| Formula | Symmetry | System | Functional | Remark | Result |
|---|---|---|---|---|---|
| FePtSi | Pnma | - | r2SCAN meta-GGA | - | B_0 162 GPa |
| Hf9V11Si10 | P4 | dilute Cu solute | r2SCAN meta-GGA | - | Cu solution enthalpy 1.17 eV; heat of solution of copper at its solubility limit 1.17 eV; Cu solute misfit volume ΔV -0.4 Å³; ΔH_sol(saturation) − ΔH_sol(elemental reference) 0.00 eV |
| Y3Ru2ZnN | Fd-3m | - | r2SCAN meta-GGA | - | shear modulus G 67 GPa; modulus of elasticity 170 GPa |
| NbTa3Sr2Rb4O14 | No. 38 | - | r2SCAN meta-GGA | - | calculated density 6.33 g/cm3; energy above the lowest-energy combination of other phases 0 meV per atom; E_coh 6.15 eV atom⁻¹ |
| PtAc2N3(110) surface | No. 71 | - | r2SCAN+rVV10 | - | E_surf 1.32 J m⁻² |
| Zr7Ba2O16 | No. 176 | - | r2SCAN meta-GGA | - | magnetic moment 0.00 Bohr magnetons per atom |
| FeSiO3 | P21/c | - | r2SCAN meta-GGA | - | computed direct gap E_g^dir 1.03 eV |
| TiZnSr2Ba2Sb2O12(11-26) surface | No. 148 | against: water | HSE06, as a correction to r2SCAN+rVV10 | about 1.1 eV less on a face of like energy | ionisation energy calculated with HSE06 6.94 eV; depth of the HSE06 conduction band minimum below the vacuum level 2.75 eV |
| Co4Ge(01-18) surface | No. 166 | - | r2SCAN meta-GGA | - | E_surf 1.86 J m⁻² |
| Al8O7Cl8 | No. 2 | - | r2SCAN+rVV10 | - | shear modulus G 34 GPa; modulus of elasticity 84 GPa |
| LiSi8As3(001) surface | No. 11 | - | RPBE | - | hydrogen adsorption energy calculated with the RPBE functional 0.49 eV |
| TaOBr3 | C2/m | (40-1) surface | r2SCAN+rVV10 | - | E_surf 0.14 J m⁻² |
| D03 WTa3(110) surface | - | - | r2SCAN meta-GGA | - | work function Φ 4.83 eV |
| CuHgZnAlTe4 | I-4 | - | r2SCAN+rVV10 | - | computed bandgap energy 0.97 eV |
| Nb4CsO10 | No. 12 | - | r2SCAN meta-GGA | - | surface energy weighted by Wulff facet area fractions 0.36 J m⁻²; proportion of the equilibrium particle surface occupied by the dominant facet type 53 %; flatness of the equilibrium crystal shape 2.15; elongation of the Wulff shape 1.27; Wulff shape sphericity Ψ 0.79; formation energy of a 5-nanometer particle -2.712 eV atom⁻¹ |
| WTi6Hf2N9 | No. 160 | neutral missing N atom (v_N) | r2SCAN meta-GGA | - | ΔM_tot per vacancy 0.00 μ_B |